r2SCAN+rVV10 shifted to the HSE06 gap predicts that Ag2PbRuCl8 [P-1] has a theoretical absorption onset relative to the band gap of 0.00 eV, a direct absorption edge (α = 10 μm⁻¹) of 0.94 eV, an optical absorption coefficient for vertical transitions at a wavelength of 589 nm of 11 per μm and an ideal PCE at 0.5 μm absorber thickness (direct transitions only) of 29.6 %.
r2SCAN shifted to the HSE06 gap gives Sc2HfS5 [Cmcm] a theoretical absorption onset relative to the band gap of 0.49 eV, a direct absorption edge (α = 10 μm⁻¹) of 3.02 eV, an optical absorption coefficient for vertical transitions at a wavelength of 589 nm of 0.00 per μm and an ideal PCE at 0.5 μm absorber thickness (direct transitions only) of 7.1 %.
r2SCAN+U shifted to the HSE06 gap predicts that Na3UI2Cl6 [C2/m] has a theoretical absorption onset relative to the band gap of 0.05 eV, a direct absorption edge (α = 10 μm⁻¹) of 1.76 eV, an optical absorption coefficient for vertical transitions at a wavelength of 589 nm of 6.6 per μm and an ideal PCE at 0.5 μm absorber thickness (direct transitions only) of 26.4 %.
r2SCAN shifted to the HSE06 gap gives TlBa2Cu2CmO7 [Pmm2] a theoretical absorption onset relative to the band gap of 0.02 eV, a direct absorption edge (α = 10 μm⁻¹) of 2.75 eV, an optical absorption coefficient for vertical transitions at a wavelength of 589 nm of 0.00 per μm and an ideal PCE at 0.5 μm absorber thickness (direct transitions only) of 16.5 %.
r2SCAN+rVV10 shifted to the HSE06 gap gives BiSbSe3 [Pnma] a theoretical absorption onset relative to the band gap of 0.18 eV, a direct absorption edge (α = 10 μm⁻¹) of 1.90 eV, an optical absorption coefficient for vertical transitions at a wavelength of 589 nm of 19 per μm and an ideal PCE at 0.5 μm absorber thickness (direct transitions only) of 28.0 %.
r2SCAN+U shifted to the HSE06 gap gives VWF6 [R-3] a theoretical absorption onset relative to the band gap of 0.17 eV, a direct absorption edge (α = 10 μm⁻¹) of 1.40 eV, an optical absorption coefficient for vertical transitions at a wavelength of 589 nm of 0.25 per μm and an ideal PCE at 0.5 μm absorber thickness (direct transitions only) of 18.6 %.
r2SCAN shifted to the HSE06 gap predicts that Cm2(CN2)NCl [Cmmm] has a theoretical absorption onset relative to the band gap of 0.74 eV, a direct absorption edge (α = 10 μm⁻¹) of 3.82 eV, an optical absorption coefficient for vertical transitions at a wavelength of 589 nm of 0.00 per μm and an ideal PCE at 0.5 μm absorber thickness (direct transitions only) of 3.6 %.
r2SCAN shifted to the HSE06 gap predicts that K2AuH5 [I4mm] has a theoretical absorption onset relative to the band gap of 0.09 eV, a direct absorption edge (α = 10 μm⁻¹) of 4.08 eV, an optical absorption coefficient for vertical transitions at a wavelength of 589 nm of 0.00 per μm and an ideal PCE at 0.5 μm absorber thickness (direct transitions only) of 10.1 %.
r2SCAN+rVV10 shifted to the HSE06 gap gives HgMnAl4Se8 [P-4] a theoretical absorption onset relative to the band gap of 0.14 eV, a direct absorption edge (α = 10 μm⁻¹) of 3.47 eV, an optical absorption coefficient for vertical transitions at a wavelength of 589 nm of 0.00 per μm and an ideal PCE at 0.5 μm absorber thickness (direct transitions only) of 6.9 %.
r2SCAN shifted to the HSE06 gap gives AcAg2BS4 [I222] a theoretical absorption onset relative to the band gap of 1.22 eV, a direct absorption edge (α = 10 μm⁻¹) of 3.31 eV, an optical absorption coefficient for vertical transitions at a wavelength of 589 nm of 0.095 per μm and an ideal PCE at 0.5 μm absorber thickness (direct transitions only) of 6.5 %.
r2SCAN+U shifted to the HSE06 gap predicts that Na2FeAtO6 [P21/c] has a theoretical absorption onset relative to the band gap of 0.43 eV, a direct absorption edge (α = 10 μm⁻¹) of 2.12 eV, an optical absorption coefficient for vertical transitions at a wavelength of 589 nm of 9.1 per μm and an ideal PCE at 0.5 μm absorber thickness (direct transitions only) of 20.7 %.
r2SCAN+rVV10 shifted to the HSE06 gap gives Tl2AtBr [R-3m] a theoretical absorption onset relative to the band gap of 0.11 eV, a direct absorption edge (α = 10 μm⁻¹) of 3.25 eV, an optical absorption coefficient for vertical transitions at a wavelength of 589 nm of 0.00 per μm and an ideal PCE at 0.5 μm absorber thickness (direct transitions only) of 13.8 %.